r2SCAN+rVV10 run on Sc5SbTe5 (space group #12) finished: calculated energy gap = 0.00 eV
DFT-HSE06 run on GexMg1−xTe (x = 0.867) (space group #160), randomly mixed alloy finished: calculated energy gap = 1.07 eV
DFT-HSE06 run on (NixMg1−x)2V2O7 (x = 0.25) (space group #14), randomly mixed alloy finished: calculated energy gap = 4.26 eV
DFT-r2SCAN run on Mg4Pt15Sb (space group #123) finished: calculated energy gap = 0.00 eV
DFT-HSE06 run on Sr0.969Ru0.031O (space group Fm-3m), random alloy finished: calculated energy gap = 3.32 eV
DFT-HSE06 run on Al0.631Ga0.369P (space group F-43m), random alloy finished: calculated energy gap = 2.27 eV
DFT-r2SCAN run on Rh2Al9 (space group #14) finished: calculated energy gap = 0.00 eV
DFT-r2SCAN run on Cu2Sb-type MnFeAs finished: calculated energy gap = 0.00 eV